Simulation summary

PBEsol predicts that monoclinic O7 Sc1 Si2 Y1 [C2, no. 5] (biaxially strained by +1.2% in the (001) plane) has a static dielectric constant κ of 10.5. PBEsol predicts that rhombohedral O3 Sc2 [R-3c, no. 167] has a static dielectric constant κ of 20.4. Experimentally, O3 Sc2 (phase not stated) has a static permittivity of 14 (single crystal, 298 K, 50 Hz to 50 kHz). PBEsol predicts that tetragonal Bi2 Cl1 O4 Y1 [P4/mmm, no. 123] (biaxially strained by +2.25% in the (110) plane) has a static dielectric constant κ of 30.4. PBE gives tetragonal Al1 N3 Sc2 [I-4m2, no. 119] a static dielectric constant κ of 12.1.